Simulation summary

TlTiVO5 (thallium titanium vanadium oxide) [Pna21], temperature: 300, mass of: Tl, mass: 39.0 by Boltzmann equation in r2SCAN+U, with Tl's mass set to 39 => relative coherence contribution to the lattice thermal conductivity at room temperature (BTE, r2SCAN+U, mass of one element modified) 66.89 %, 4ph share of the total scattering rate of heat-carrying phonons at room temperature (r2SCAN+U phonon BTE, mass substitution on one element) 16.9 %, mean free path above which phonons carry half of the heat at room temperature (Boltzmann transport equation, r²SCAN+U, altered mass for one element) 5.8 nm, κL along a at room temperature (r2SCAN+U BTE, one element's mass changed) 0.92 W m⁻¹ K⁻¹, lattice thermal conductivity along the b axis at room temperature (BTE, r2SCAN+U) with the atomic mass of one element modified 1.00 W m⁻¹ K⁻¹, lattice thermal conductivity along the c axis at room temperature (BTE, r2SCAN+U, one element's mass altered) 1.06 W m⁻¹ K⁻¹
normal spinel Mg2TiO4, temperature: 300, mass of: Mg, mass: 65.4 by Boltzmann equation in r2SCAN+U, with Mg's mass set to 65.4 => relative coherence contribution to the lattice thermal conductivity at room temperature (BTE, r2SCAN+U, mass of one element modified) 2.92 %, 4ph share of the total scattering rate of heat-carrying phonons at room temperature (r2SCAN+U phonon BTE, mass substitution on one element) 4.1 %, mean free path above which phonons carry half of the heat at room temperature (Boltzmann transport equation, r²SCAN+U, altered mass for one element) 150.1 nm, κL along a at room temperature (r2SCAN+U BTE, one element's mass changed) 19.56 W m⁻¹ K⁻¹, lattice thermal conductivity along the b axis at room temperature (BTE, r2SCAN+U) with the atomic mass of one element modified 19.56 W m⁻¹ K⁻¹, lattice thermal conductivity along the c axis at room temperature (BTE, r2SCAN+U, one element's mass altered) 19.56 W m⁻¹ K⁻¹
CuAuO2 (copper gold oxide) [P21/c], temperature: 300, mass of: Au, mass: 63.5 by Boltzmann equation in r2SCAN+U, with Au's mass set to 63.5 => relative coherence contribution to the lattice thermal conductivity at room temperature (BTE, r2SCAN+U, mass of one element modified) 1.56 %, 4ph share of the total scattering rate of heat-carrying phonons at room temperature (r2SCAN+U phonon BTE, mass substitution on one element) 17.2 %, mean free path above which phonons carry half of the heat at room temperature (Boltzmann transport equation, r²SCAN+U, altered mass for one element) 14.9 nm, κL along a at room temperature (r2SCAN+U BTE, one element's mass changed) 9.88 W m⁻¹ K⁻¹, lattice thermal conductivity along the b axis at room temperature (BTE, r2SCAN+U) with the atomic mass of one element modified 10.93 W m⁻¹ K⁻¹, lattice thermal conductivity along the c axis at room temperature (BTE, r2SCAN+U, one element's mass altered) 15.47 W m⁻¹ K⁻¹
LuCu6Ta7O22 (lutetium copper tantalum oxide) [C2], temperature: 300, mass of: Cu, mass: 4.0 by Boltzmann equation in r2SCAN+U, with Cu's mass set to 4 => relative coherence contribution to the lattice thermal conductivity at room temperature (BTE, r2SCAN+U, mass of one element modified) 32.53 %, 4ph share of the total scattering rate of heat-carrying phonons at room temperature (r2SCAN+U phonon BTE, mass substitution on one element) 9.6 %, mean free path above which phonons carry half of the heat at room temperature (Boltzmann transport equation, r²SCAN+U, altered mass for one element) 10.6 nm, κL along a at room temperature (r2SCAN+U BTE, one element's mass changed) 2.74 W m⁻¹ K⁻¹, lattice thermal conductivity along the b axis at room temperature (BTE, r2SCAN+U) with the atomic mass of one element modified 2.84 W m⁻¹ K⁻¹, lattice thermal conductivity along the c axis at room temperature (BTE, r2SCAN+U, one element's mass altered) 2.40 W m⁻¹ K⁻¹
CaCu2O4 (calcium copper oxide) [I41/a], temperature: 300, grain: 50, mass of: Ca, mass: 200.0 by Boltzmann equation in r2SCAN+U, with Ca's mass set to 200 => relative coherence contribution to the lattice thermal conductivity at room temperature (BTE, r2SCAN+U, mass of one element modified) 2.49 %, 4ph share of the total scattering rate of heat-carrying phonons at room temperature (r2SCAN+U phonon BTE, mass substitution on one element) 3.7 %, mean free path above which phonons carry half of the heat at room temperature (Boltzmann transport equation, r²SCAN+U, altered mass for one element) 134.4 nm, κL along a at room temperature (r2SCAN+U BTE, one element's mass changed) 10.01 W m⁻¹ K⁻¹, lattice thermal conductivity along the b axis at room temperature (BTE, r2SCAN+U) with the atomic mass of one element modified 10.01 W m⁻¹ K⁻¹, lattice thermal conductivity along the c axis at room temperature (BTE, r2SCAN+U, one element's mass altered) 12.18 W m⁻¹ K⁻¹
CsRbTi4V6O24 [R-3], temperature: 300, mass of: Rb, mass: 204.4 by Boltzmann equation in r2SCAN+U, with Rb's mass set to 204.4 => relative coherence contribution to the lattice thermal conductivity at room temperature (BTE, r2SCAN+U, mass of one element modified) 62.82 %, 4ph share of the total scattering rate of heat-carrying phonons at room temperature (r2SCAN+U phonon BTE, mass substitution on one element) 24.0 %, mean free path above which phonons carry half of the heat at room temperature (Boltzmann transport equation, r²SCAN+U, altered mass for one element) 1.2 nm, κL along a at room temperature (r2SCAN+U BTE, one element's mass changed) 1.32 W m⁻¹ K⁻¹, lattice thermal conductivity along the b axis at room temperature (BTE, r2SCAN+U) with the atomic mass of one element modified 1.32 W m⁻¹ K⁻¹, lattice thermal conductivity along the c axis at room temperature (BTE, r2SCAN+U, one element's mass altered) 1.44 W m⁻¹ K⁻¹
ZnCo2O4 (zinc cobalt oxide) [Fd-3m], temperature: 300, mass of: Zn, mass: 24.3 by Boltzmann equation in r2SCAN+U+rVV10, with Zn's mass set to 24.3 => relative coherence contribution to the lattice thermal conductivity at room temperature (BTE, r2SCAN+U, mass of one element modified) 1.00 %, 4ph share of the total scattering rate of heat-carrying phonons at room temperature (r2SCAN+U phonon BTE, mass substitution on one element) 3.0 %, mean free path above which phonons carry half of the heat at room temperature (Boltzmann transport equation, r²SCAN+U, altered mass for one element) 302.2 nm, κL along a at room temperature (r2SCAN+U BTE, one element's mass changed) 91.83 W m⁻¹ K⁻¹, lattice thermal conductivity along the b axis at room temperature (BTE, r2SCAN+U) with the atomic mass of one element modified 91.83 W m⁻¹ K⁻¹, lattice thermal conductivity along the c axis at room temperature (BTE, r2SCAN+U, one element's mass altered) 91.83 W m⁻¹ K⁻¹
RaNiO3 (radium nickel oxide) [P63/mmc], temperature: 300, mass of: Ra, mass: 39.0 by Boltzmann equation in r2SCAN+U, with Ra's mass set to 39 => relative coherence contribution to the lattice thermal conductivity at room temperature (BTE, r2SCAN+U, mass of one element modified) 2.55 %, 4ph share of the total scattering rate of heat-carrying phonons at room temperature (r2SCAN+U phonon BTE, mass substitution on one element) 14.0 %, mean free path above which phonons carry half of the heat at room temperature (Boltzmann transport equation, r²SCAN+U, altered mass for one element) 23.3 nm, κL along a at room temperature (r2SCAN+U BTE, one element's mass changed) 5.82 W m⁻¹ K⁻¹, lattice thermal conductivity along the b axis at room temperature (BTE, r2SCAN+U) with the atomic mass of one element modified 5.82 W m⁻¹ K⁻¹, lattice thermal conductivity along the c axis at room temperature (BTE, r2SCAN+U, one element's mass altered) 39.99 W m⁻¹ K⁻¹
brannerite-type CdV2O6 [C2/m], temperature: 300, mass of: Cd, mass: 200.6 by Boltzmann equation in r2SCAN+U, with Cd's mass set to 200.6 => relative coherence contribution to the lattice thermal conductivity at room temperature (BTE, r2SCAN+U, mass of one element modified) 10.06 %, 4ph share of the total scattering rate of heat-carrying phonons at room temperature (r2SCAN+U phonon BTE, mass substitution on one element) 10.8 %, mean free path above which phonons carry half of the heat at room temperature (Boltzmann transport equation, r²SCAN+U, altered mass for one element) 5.6 nm, κL along a at room temperature (r2SCAN+U BTE, one element's mass changed) 2.91 W m⁻¹ K⁻¹, lattice thermal conductivity along the b axis at room temperature (BTE, r2SCAN+U) with the atomic mass of one element modified 6.96 W m⁻¹ K⁻¹, lattice thermal conductivity along the c axis at room temperature (BTE, r2SCAN+U, one element's mass altered) 2.84 W m⁻¹ K⁻¹